## monoclinic Nb3MgO8 (#8), chlorine substitutional on oxygen (Cl(O)) (site 2 of 8), 12.5% Cl-doped
HSE results
density of states within about 0.4 eV of the Fermi level: 0.038 states/eV per atom

## alpha-Ta2C (#164), bismuth substitutional on tantalum (Bi(Ta)), 1/18 substitution
r2SCAN-L results
density of states within about 0.4 eV of the Fermi level: 0.299 states/eV per atom

## La3Rh9P2 (P-3m1), As substituting for P, 1 in 4
HSE results
density of states within about 0.4 eV of the Fermi level: 0.509 states/eV per atom

## orthorhombic Pd4Sc5Si6 (#71), silver substitutional on palladium (Ag(Pd)), 12.5% Ag-doped
r2SCAN+D3(BJ) results
remark: doubtful: the average over energy may be far from the value at the Fermi level itself, and can even change the other way
density of states within about 0.4 eV of the Fermi level: 0.290 states/eV per atom